First-principles data

At the TPSS level, TiTaC$_2$ in P2/m (-1.5% uniaxial strain along [001]) shows a density of states within about 0.4 eV of the Fermi level of 0.288 states/eV per atom.
According to DFT (PBEsol), In$_6$P$_2$As$_3$Sb in P3m1 (+1% biaxial strain in the (0001) plane) has a density of states within about 0.4 eV of the Fermi level of 0.462 states/eV per atom, an energy relative to the unstrained cell of 1.629 meV/atom and a mean in-plane stress, positive in tension of 1.004 GPa.
According to DFT (PBEsol), ScNi$_6$C$_2$Te$_2$ in Pm (+1.2% biaxial strain in the (100) plane) has a density of states within about 0.4 eV of the Fermi level of 0.564 states/eV per atom, an energy relative to the unstrained cell of 1.572 meV/atom and a mean in-plane stress, positive in tension of 1.427 GPa.
At the DFT (PBE) level, Ta$_3$Ir$_2$Co$_6$Al in Cm shows a density of states within about 0.4 eV of the Fermi level of 1.115 states/eV per atom.
At the DFT (PBE) level, AlCo$_6$Ge$_3$Si$_3$ in P-6m2 (at 3 GPa) (remark: doubtful: the average over energy may be far from the value at the Fermi level itself, and can even change the other way) shows a density of states within about 0.4 eV of the Fermi level of 0.532 states/eV per atom.
According to DFT (PBEsol), EuCoPdAl$_9$ in P-6m2 has a density of states within about 0.4 eV of the Fermi level of 0.530 states/eV per atom, a spin polarisation near the Fermi level of 45.69 % and a largest spin moment on one atom of 6.614 μB.
According to DFT (LDA), HfTi$_3$Si$_4$ in Pm has a density of states within about 0.4 eV of the Fermi level of 0.371 states/eV per atom.
At the WC level, Nb$_6$AlSiC$_4$ in P-6m2 shows a density of states within about 0.4 eV of the Fermi level of 0.379 states/eV per atom.